CuScO2 (C2/m); DFT (r2SCAN); Tr(κ_L)/3 at 300 K 29.19 W/(m K); isotopically pure lattice thermal conductivity κ_pure at 300 K, averaged over x, y and z 29.80 W/(m K)
ZrCo₃B (No. 221); DFT-PBEsol; ΔE_f -0.46 eV atom⁻¹
Ca₅MgTe₆ (No. 157); DFT (r2SCAN); conduction-band effective mass 0.52 m_0
Sc2ZnAl3 (P63/mmc); hybrid DFT (HSE06); ΔE_f -0.48 eV atom⁻¹
InHOSe (P21/m); DFT (r2SCAN); static k value 10.0
TeSe₃O (No. 1), (010) biaxial strain, ε_∥ = +2%, ε_⊥ = 0; hybrid DFT (HSE06); computed band gap E_g 2.15 eV
SrCu2O2 (I41/amd), +1.6% uniaxial strain along [110], other dimensions held; DFT (r2SCAN); static k value 14.2
SrMg₂H₆ (No. 162); DFT-PBEsol; ΔE_f -0.32 eV atom⁻¹
MgCdHgS₃ (No. 8); DFT (LDA); hole eff. mass (directional harmonic avg.) 0.289 m_0
Ag₂Te₂Se (No. 12), [100]–[010] shear strain: +3.6%; DFT-PBEsol; density of electronic states g(E) within roughly 0.2 eV on either side of the Fermi level 0.545 states/eV per atom; E(ε) − E(0) 0.107 meV atom⁻¹; tangential stress 0.058 GPa
Cu₂CdGeS₂Se₂ (No. 42), ε_biax = -3.6% in the (001) plane; hybrid DFT (HSE06); longest center-to-vertex distance in the S coordination polyhedron 2.527 Å; relative change in the (001) interplanar spacing 4.577 %
Ga2NAs (P3m1), -0.5% biaxial strain in the (0001) plane; DFT (r2SCAN); density of electronic states g(E) within roughly 0.2 eV on either side of the Fermi level 0.112 states/eV per atom; Drude plasma energy ħω_p averaged over directions 2.426 eV; bare in-plane plasma frequency ω_p,ab 2.668 eV; unscreened plasma frequency along c 1.851 eV; bulk resistivity × MFP, directional mean 49.83 10⁻¹⁶ Ω m²; basal-plane ρλ 39.92 10⁻¹⁶ Ω m²